First-principles data

1. Y₄IrO₃ in Cmmm, #65: DFT-r2SCAN formation energy -2.33 eV/atom
2. Hf₂MoSiC₄ in P3m1, #156, P3m1 ordering, 30% unlike pairs: DFT-HSE06 (remark: doubtful: it includes the strain energy of another functional's geometry) formation energy 0.04 eV/atom
3. InAl4NAs4 in Imm2: SevenNet-0 (machine-learned potential) formation energy -0.42 eV/atom
4. Ca₂AuCu₄As₃ in P4̄m2, #115: optB88-vdW (remark: doubtful: it includes the strain energy of another functional's geometry) formation energy -0.49 eV/atom
5. ScPt₅As in P4/mmm, #123: WC (remark: doubtful: it includes the strain energy of another functional's geometry) formation energy -0.75 eV/atom
6. MoFeIrGe in F4̄3m, #216: DFT-r2SCAN (remark: not the ground state) formation energy -0.07 eV/atom
7. AuAg in Pm3̄m, #221: RPA@r2SCAN formation energy -0.01 eV/atom [expt.: Ag0.5Au0.5 (alloy, Fm-3m): formation enthalpy = -0.95 kcal/mol (solid solution)]
8. YInIr₂O₇ in Imma, #74: r2SCAN+rVV10 formation energy -1.86 eV/atom
9. MoCo₂Pt in I4/mmm, #139: PET-OMat-S (machine-learned potential) formation energy 0.03 eV/atom
10. Hg₂ZnTe₃ in P3̄m1, #164: DFT (LDA) formation energy -0.11 eV/atom
11. BeCo2Si in P4/mmm: r2SCAN+rVV10 formation energy -0.45 eV/atom
12. LaAu₂Cu₂ in I4/mmm, #139: DFT-HSE06 formation energy -0.40 eV/atom
13. HfCrN in P4/nmm: RPA@r2SCAN formation energy -1.17 eV/atom
14. ScIrCoB₂ in I4̄m2, #119: r2SCAN+rVV10 formation energy -0.67 eV/atom
15. BaHgIn in P6₃/mmc, #194: SG4 formation energy -0.49 eV/atom
16. InGaSbAs in Pmm2: PET-OMat-S (machine-learned potential) formation energy -0.17 eV/atom